Calculated properties

Within rVV10, MgPb2I6 in C2/m is found to have a volume of 40.6 Å³/atom.

FrCsAg2Te2 in P-3m1 was studied in PBEsol, where its formation energy from the elements equals -0.61 eV/atom.

Ge7SSe5Te in R3m was studied in PBEsol, where its a equals 3.935 Å, its unit-cell edge length c equals 69.17 Å, its theoretical density equals 5.708 g/cm^3 and its average nearest-neighbor distance ⟨d_NN⟩ equals 2.675 Å.

La2SeSHF in P-6m2 (superlattice period 2 + 2) was studied in PBEsol, where its single-crystal elastic constant C33 equals 119.0 GPa, its single-crystal elastic constant C44 equals 52.12 GPa, its polycrystalline Poisson's ratio ν (Hill average) equals 0.257, its polycrystalline longitudinal elastic wave velocity v_l equals 5.079 km/s, its transverse sound velocity v_t of the polycrystalline aggregate equals 2.903 km/s and its θ_D from elastic constants equals 360.3 K.

ScInN2 in P3m1 (-4.5% uniaxial strain along [1-100]) was studied in AM05, where its strain-induced change in total energy equals 12.86 meV atom⁻¹ and its uniaxial normal stress (compression negative) equals -5.816 GPa.

Within PET-OMAD-S (machine-learned potential), Hf2TiRh9 in P-3m1 is found to have a volume of 14.4 Å³/atom.

Within AM05, RuCuGa2 in P4/mmm is found to have a density of states within about 0.2 eV of the Fermi energy of 0.471 states/eV per atom and a ⟨v_F⟩ of 5.568 10⁵ m/s.

Fr2KAsH2F4 in I4/mmm was studied in PET-MAD-S 1.6 (machine-learned potential), where its Voigt–Reuss–Hill shear modulus equals 20.22 GPa, its isotropic Young's modulus in the Voigt–Reuss–Hill (VRH) scheme equals 48.92 GPa, its single-crystal elastic constant C11 equals 58.10 GPa, its single-crystal elastic constant C12 equals 34.43 GPa, its single-crystal elastic constant C13 equals 2.39 GPa and its single-crystal elastic constant C33 equals 61.94 GPa.

Al2SbBi in P-4m2 was studied in r2SCAN, where its highest phonon frequency at q = 0 for the cell used in the calculation equals 330.9 cm⁻¹.

Within r2SCAN, MnPdNi2 in P4/mmm is found to have a lowest zone-center optical phonon frequency (negative if imaginary) of 166.6 cm⁻¹.

YNiHgGe2 in I-4m2 (+2.25% biaxial strain parallel to (001)) was studied in r2SCAN, where its density of states within about 0.2 eV of the Fermi energy equals 0.271 states/eV per atom, its strain-induced change in total energy equals 7.423 meV atom⁻¹ and its average in-plane stress (tensile positive) equals 2.652 GPa.

ScGeTe3 in P-31m (constrained to the ScSiTe3 lattice) was studied in HSE06+D3(BJ), where its calculated minimum vertical band gap equals 1.230 eV.

Within HSE06, ordered CaTe0.2Se0.8 in Immm (under an applied pressure of 0.5 GPa) is found to have a calculated energy gap of 2.59 eV.

Within M06-SX, Hf2Si in I4/mcm is found to have a density of states within about 0.2 eV of the Fermi energy of 0.164 states/eV per atom.

Within r2SCAN, BaCu3O4 in Cmmm (+2% biaxial strain in the (010) plane) is found to have a maximum atom-resolved spin moment of 0.567 Bohr magnetons, a strain-induced change in total energy of 6.443 meV atom⁻¹ and an average in-plane stress (tensile positive) of 3.353 GPa.

Within LDA, ordered Cs0.25K0.25Na0.5C in Pmm2 is found to have a volume of 19.9 Å³/atom.

Within PBEsol, LaRh2Zn3 in P6/mmm is found to have a density of states within about 0.2 eV of the Fermi energy of 0.495 states/eV per atom, a Voigt–Reuss–Hill shear modulus of 41.22 GPa, an isotropic Young's modulus in the Voigt–Reuss–Hill (VRH) scheme of 111.2 GPa, a single-crystal elastic constant C11 of 152.0 GPa, a single-crystal elastic constant C12 of 94.55 GPa and a single-crystal elastic constant C13 of 104.6 GPa.

Within PBEsol, Li3TlI4 in Cmmm is found to have an orientationally averaged effective hole mass (harmonic average) of 0.684 m_0 and a highest phonon frequency at q = 0 for the cell used in the calculation of 255.6 cm⁻¹.

Li6OTe2 in P-3m1 was studied in r2SCAN, where its orientationally averaged effective hole mass (harmonic average) equals 0.473 m_0.

FrKF2 in R-3m (-3.6% biaxial strain parallel to (0001)) was studied in r2SCAN+SOC, where its volume equals 22.8 Å³/atom.

Within LDA, CdAlGaSe3Te in P1 (+1.5% biaxial strain in the (100) plane) is found to have a volume of 26.7 Å³/atom.

Within vdW-DF, Y4Se3SCl4 in Fmm2 (strained +0.75% in shear between [100] and [001]) is found to have a strain-induced change in total energy of 0.027 meV atom⁻¹ and a shear stress component of 0.039 GPa.

Within r2SCAN+SOC, WTaGe2Si2 in Amm2 is found to have a formation energy from the elements of -0.14 eV/atom.

LaGaOSeS in P21/m was studied in PBEsol, where its formation energy from the elements equals -1.89 eV/atom.